Computed values

HSE06+BSE predicts that rock salt SrO (Fm3̄m) (+1.2% biaxial strain in the (110) plane) has a refractive index at 589 nm with excitons of 2.082. Experiment gives unstrained SrO (Fm-3m) a refractive index of 1.87 (at 589.3 nm, 293 K). r2SCAN predicts that Mn₂CoIn (F4̄3m) (-0.5% biaxial strain in the (111) plane) (remark: not the ground state) has a lowest optical phonon at the zone centre (negative if imaginary) of 141.6 cm⁻¹. r2SCAN gives MoPAs (Cmc2₁) (-2.25% biaxial strain in the (001) plane) a lattice constant a of 3.131 Å, a lattice constant b of 11.25 Å, a lattice constant c of 5.238 Å, a density of 7.265 g/cm³, a mean distance to the nearest neighbour of 2.338 Å and a shortest distance from P to its first shell of neighbours of 2.284 Å. PET-MAD-S 1.6 (machine-learned potential) gives RhPdCuAl (F-43m) (at 6 GPa) a lowest optical phonon at the zone centre (negative if imaginary) of 189.1 cm⁻¹. LDA gives CuAg (P-6m2) a bulk modulus of 154 GPa. LDA predicts that Ti₂MoCu (Fm3̄m) has a density of states within about 0.2 eV of the Fermi level of 0.769 states/eV per atom and a mean Fermi velocity of 3.734 10⁵ m/s. r2SCAN predicts that Sn₆SiO₈ (F4̄3m) (+2.25% shear strain between [110] and [001]) has an energy relative to the unstrained cell of -5.876 meV/atom and a shear stress of 0.451 GPa. DD-r²SCANH predicts that CsRbSn2F6 (Amm2) has a calculated smallest direct gap of 4.873 eV. MACE-MPA-0 (machine-learned potential) predicts that Li2AlIrO4 (P2/m) (-2% biaxial strain in the (100) plane) has an energy relative to the unstrained cell of 9.091 meV/atom and a mean in-plane stress, positive in tension of -8.316 GPa. PBEsol predicts that TiNbCu₂Si₄ (P4mm) has a resistivity at 300 K of 19 μΩ cm. HSE06 predicts that In₃Ga₂Tl₂P₇ (R3m) has a volume of 25 Å³/atom. revTPSS predicts that TiAl₂ (P6₃/mmc) (remark: doubtful: the average over energy may be far from the value at the Fermi level itself, and can even change the other way) has a density of states within about 0.4 eV of the Fermi level of 0.484 states/eV per atom.